Calculated properties

| Crystal | Symmetry | System | Functional | Calculated band gap [eV] |
|---|---|---|---|---|
| ZrTiSi2 | Pmn21 | -2.4% biaxial strain in the (001) plane | DFT-PBE | 0.0 |
| ordered Mo0.25W0.75Se2 | - | ultrathin sheet, +1% biaxial strain in its plane | HSE06@PBE | 1.8 |
| Ga1 In2 P3 | P3m1 | +1.5% biaxial strain in the (0001) plane | GW (G0W0@PBE) | 1.1 |
| Ca1 O9 Ta2 Y2 | I4/mmm | at 4 GPa | mBJ | 3.5 |